DFT results

Task: estimate the PET-MAD-S 1.6 (machine-learned potential) result for MgAgGaSe₃ (Cm, monoclinic).
Answer: volume per atom 25.4 Å³/atom

Task: estimate the N12 result for CuAl₂AsS₂ (I-4m2, tetragonal) (on the lattice of CuGa2AsS2).
Answer: minimum optical phonon frequency ω_min at the Γ point (imaginary modes negative) 76.05 cm^-1

Q: What does PET-MAD-S 1.6 (machine-learned potential) give for HfVCN (P-6m2)?
A: The compression modulus is 255 GPa.

Task: estimate the DFT-HSE06 result for HfMoN₂ (P312, trigonal).
Answer: theoretical band gap 0.00 eV

Task: estimate the r2SCAN+rVV10 result for Ge2As2Te5 (P-3m1) (-2.25% uniaxial strain along [11-20], other dimensions held).
Answer: nearest-neighbor distance averaged over all atoms 2.858 Å, shortest As–neighbor distance in the first coordination shell 2.798 Å and longest center-to-vertex distance in the As coordination polyhedron 3.002 Å

Q: What does PET-MAD-S 1.6 (machine-learned potential) give for Sr₂Mg₂CdAgSn₄ (C222, orthorhombic)?
A: The compression modulus is 45 GPa.

Q: What does DFT (LDA) give for TaZnBi (I4/mmm, tetragonal)?
A: The volume per atom is 20.0 Å³/atom.

Q: What does DFT (LDA) give for TiTe (Pnma, orthorhombic) (on the lattice of ZrTe)?
A: The theoretical band gap is 0.00 eV.

Task: estimate the SevenNet-0 (machine-learned potential) result for HfZr2Rh (P4/mmm).
Answer: volume per atom 20.4 Å³/atom

Q: What does SCAN+rVV10 give for Zn₅SSe₄ (I-4, tetragonal) (remark: doubtful: it includes the strain energy of another functional's geometry)?
A: The formation energy per atom is -0.80 eV/atom.

Q: What does DFT-PBEsol give for In₃GaAlP₅ (Imm2, orthorhombic)?
A: The direction-averaged hole mass mh (harmonic mean) is 0.191 m_0, the G_VRH is 37.49 GPa, the polycrystalline Young's modulus (Hill) is 96.17 GPa, the Poisson's ratio (Voigt–Reuss–Hill average) is 0.283 and the empirically predicted hardness HV is 5.661 GPa.

Task: estimate the PET-OMat-S (machine-learned potential) result for MgHg₅Se₄Te₂ (P3m1, trigonal).
Answer: compression modulus 38 GPa